RbHgAuS2 (space group P2/c)
functional: r2SCAN+rVV10 shifted to the HSE06 gap
refractive index at 589 nm nearly parallel to a*: 2.46
n_b(589 nm): 2.52
RI at 589 nm (7° from the c axis): 2.58